formula  space group  case  theory  remark  result
antiferroelectric orthorhombic NaNbO3  Pbcm, orthorhombic  F_O  a hydrogen-like model (on r2SCAN's band mass)  a hydrogen-like estimate  dopant donor ionisation energy from the conduction-band edge 0.00 eV; ionisation energy of the defect's deepest level with respect to the closer band edge 0.00 eV
monoclinic Sb2O3  P2_1/c, monoclinic  F_O  r2SCAN+rVV10, against HSE06's band edges  -  dopant donor ionisation energy from the conduction-band edge 1.06 eV; E_A − E_V 2.88 eV; ionisation energy of the defect's deepest level with respect to the closer band edge 1.06 eV
tetragonal Cs4KAu4Br  P4/mmm, tetragonal  Ca_K  r2SCAN+rVV10, against HSE06's band edges  -  dopant donor ionisation energy from the conduction-band edge 0.08 eV; ionisation energy of the defect's deepest level with respect to the closer band edge 0.08 eV
monoclinic Li2PbO2  C2/c, monoclinic  F_O  r2SCAN, against HSE06's band edges  -  dopant donor ionisation energy from the conduction-band edge 0.84 eV; ionisation energy of the defect's deepest level with respect to the closer band edge 0.84 eV
Cd3ZnO4  Pmn21  F on O's site  a hydrogen-like model (on r2SCAN+rVV10's band mass)  a hydrogen-like estimate  dopant donor ionisation energy from the conduction-band edge 0.01 eV; ionisation energy of the defect's deepest level with respect to the closer band edge 0.01 eV
monoclinic Pb4Mg2Nb3SbO20  Cm, monoclinic  Mo_Nb  a hydrogen-like model (on r2SCAN's band mass)  a hydrogen-like estimate  dopant donor ionisation energy from the conduction-band edge 0.01 eV; ionisation energy of the defect's deepest level with respect to the closer band edge 0.01 eV
beta-SiC  -  N_C  a hydrogen-like model (on r2SCAN+rVV10's band mass)  a hydrogen-like estimate  dopant donor ionisation energy from the conduction-band edge 0.04 eV; ionisation energy of the defect's deepest level with respect to the closer band edge 0.04 eV
NdTiO2N  P212121  F on O's site  a hydrogen-like model (on r2SCAN's band mass)  a hydrogen-like estimate; 4f levels left out  dopant donor ionisation energy from the conduction-band edge 0.00 eV; ionisation energy of the defect's deepest level with respect to the closer band edge 0.00 eV
claudetite (As2O3)  -  F_O  r2SCAN+rVV10, against HSE06's band edges  -  dopant donor ionisation energy from the conduction-band edge 2.27 eV; E_A − E_V 2.91 eV; ionisation energy of the defect's deepest level with respect to the closer band edge 2.27 eV
Ag12Ti5SnS18  P3  Cl on S's site  r2SCAN+rVV10, against HSE06's band edges  -  dopant donor ionisation energy from the conduction-band edge 0.46 eV; ionisation energy of the defect's deepest level with respect to the closer band edge 0.46 eV